First-principles data

hafnium zirconium titanium selenide Hf3ZrTiSe10, two-dimensional crystal by DFT (PBEsol) (remark: doubtful: it relaxed to a cell whose proportions differ from the given one's by over 8%) => calculated occupied-unoccupied gap 0.072 eV
m-zirconia, Ru_Zr, 25% Ru substitution by OFR2 => calculated occupied-unoccupied gap 0.000 eV
monoclinic Mo3WSe7Te (space group Pm), V_Mo^{0} (next to 6 Se), periodic cell with 24 atoms by r2SCAN meta-GGA => calculated occupied-unoccupied gap 0.000 eV
trigonal Ga2ZnGeO6 (space group P-3m1) by DFT-LDA => calculated occupied-unoccupied gap 0.000 eV
triclinic Ga8Te4Se3S (space group P1), Pb_Ga (site 3 of 8), 1 out of 16 by HSE06+D3(BJ) => calculated occupied-unoccupied gap 0.000 eV
triclinic AlIn4AsSb4 (space group P1), Pb_In (site 4 of 4), 1 out of 12 by HSE06 hybrid DFT => calculated occupied-unoccupied gap 0.000 eV
Ga4Al2AsSb5 (space group P3m1), Sn substituting for Sb (site 3 of 5), 1 in 20 by M06-SX => calculated occupied-unoccupied gap 0.000 eV
PtSSe, Cl_Se in a sheet, 1 out of 12 by r2SCAN meta-GGA (remark: doubtful: a missing or small moment may come from starting with too little spin, or none) => calculated occupied-unoccupied gap 0.000 eV
monoclinic Ru4Ge3Si3 (space group C2), Si_Ru^{0} (site 3 of 5), periodic cell with 40 atoms by r2SCAN meta-GGA => calculated occupied-unoccupied gap 0.000 eV
tetragonal In8As7Sb (space group P-4m2), Ti_In (next to 3 As and 1 Sb), 1 out of 16 by r2SCANh => calculated occupied-unoccupied gap 0.625 eV, total magnetization of the cell 1 Bohr magnetons, largest local magnetic moment (spin contribution) 0.911 Bohr magnetons
Ba2TiSnO6 (space group Amm2), neutral Cu interstitial, 30-atom cell by HLE16 => calculated occupied-unoccupied gap 0.000 eV
triclinic copper zinc indium sulfide CuZn3InS5 (space group P1), Ga_Zn (site 6 of 6), 1 out of 12 by r2SCAN+D4 => calculated occupied-unoccupied gap 0.000 eV
monoclinic chromium gold selenide CrAuSe4 (space group P2/m) by WC => calculated occupied-unoccupied gap 0.000 eV
Mg3MnO4 (space group Pmmm), N substituting for O (site 1 of 3), 1 in 16 by B3LYP => calculated occupied-unoccupied gap 0.000 eV
trigonal rubidium iron gallium fluoride RbFeGaF6 (space group P312), O_i^{0}, periodic cell with 27 atoms by CAM-B3LYP => calculated occupied-unoccupied gap 2.450 eV, total magnetization of the cell 14 Bohr magnetons, largest local magnetic moment (spin contribution) 4.279 Bohr magnetons
rhombohedral Ga8PAs7 (space group R3), Ge_Ga (site 2 of 4), 1 out of 16 by HSE06 hybrid DFT (remark: doubtful: a hybrid seldom loses a moment, so this one has probably kept a false state from its start) => calculated occupied-unoccupied gap 0.000 eV, total magnetization of the cell 0.000 Bohr magnetons, largest local magnetic moment (spin contribution) 0.000 Bohr magnetons
trigonal AlIn2PSb2 (space group P3m1) by AM05 => calculated occupied-unoccupied gap 0.000 eV
cubic intermetallic ScRhZn4 (space group F-43m), Sc_Rh^{0}, periodic cell with 24 atoms by DFT (PBEsol) => calculated occupied-unoccupied gap 0.000 eV
monoclinic cadmium mercury telluride Cd4Hg3Te7 (space group C2), Zn_Cd (site 3 of 4), 1 out of 8 by vdW-DF3-opt1 => calculated occupied-unoccupied gap 0.000 eV
tetragonal Si5GeSn4 (space group I-4m2), P_Si (site 3 of 3), 1 out of 15 by r2SCAN+D3(BJ)-ATM => calculated occupied-unoccupied gap 0.000 eV
two-layer pseudowollastonite (CaSiO3) (space group C2/c), Au substituting for Si (site 2 of 2), 1 in 6 by DD-r2SCANH => calculated occupied-unoccupied gap 3.864 eV, total magnetization of the cell 1 Bohr magnetons, largest local magnetic moment (spin contribution) 0.588 Bohr magnetons
monoclinic Sn2Pb6Se7Te (space group Pm), Sn_i^{0}, periodic cell with 32 atoms by HSE06 hybrid DFT => calculated occupied-unoccupied gap 0.148 eV
monoclinic cadmium mercury telluride CdHg6Te7 (space group Cm), I_Te (site 2 of 7), 1 out of 21 by optB88-vdW => calculated occupied-unoccupied gap 0.000 eV
rhombohedral rubidium yttrium indium chloride RbYIn2Cl6 (space group R3), S_Cl (site 2 of 2), 1 out of 24 by DD-RSH-CAM => calculated occupied-unoccupied gap 2.324 eV, total magnetization of the cell 1 Bohr magnetons, largest local magnetic moment (spin contribution) 0.403 Bohr magnetons
BaBOF3 (space group P21/c), Si substituting for B, 1 in 8 by DD-RSH-CAM => calculated occupied-unoccupied gap 5.197 eV, total magnetization of the cell 1 Bohr magnetons, largest local magnetic moment (spin contribution) 0.115 Bohr magnetons
triclinic CaAsSe3 (space group P1), Cl_Se (site 4 of 6), 1 out of 18 by HSE06 hybrid DFT => calculated occupied-unoccupied gap 0.000 eV
α-silver gallium oxide (space group R-3m), Pd_Ga, 1 out of 7 by HSE06 hybrid DFT => calculated occupied-unoccupied gap 1.173 eV, total magnetization of the cell 1 Bohr magnetons, largest local magnetic moment (spin contribution) 0.577 Bohr magnetons
RuCuAl (space group F-43m), Rh substituting for Ru, 1 in 8 by HSE06 hybrid DFT => calculated occupied-unoccupied gap 0.000 eV
monoclinic indium gallium aluminum phosphide In3Ga3Al2P8 (space group Pm), V_P^{0} (site 5 of 8), periodic cell with 32 atoms by DFT (PBEsol) (remark: doubtful: the moment doesn't fit the electron count, so bands are partly filled on this k-mesh) => calculated occupied-unoccupied gap 0.000 eV
kesterite Cu2ZnSnSe4 (space group I-4) by HSE06 hybrid DFT => calculated occupied-unoccupied gap 0.784 eV
monoclinic zinc molybdenum oxide Zn3Mo2O9 (space group P2_1/m), As_O (site 7 of 7), 1 out of 18 by N12 => calculated occupied-unoccupied gap 0.466 eV
triclinic manganese tin fluoride MnSnF6 (space group P-1), Cu_Mn, 1 out of 4 by BEEF-vdW => calculated occupied-unoccupied gap 0.000 eV